Calculated properties

Calculations on CrV₃Nb₂ in R3̄m, #166 with r²SCAN yield an unscreened Drude plasma energy of 3.15 eV, a minimum Drude plasma frequency over polarization directions of 2.93 eV, a lowest bulk plasmon energy of 10.22 eV, a solar energy absorption of an opaque layer of 38 %, a visible light transmittance of a 10 nm film of 11 % and a hyperbolic bandwidth of 0.00 eV.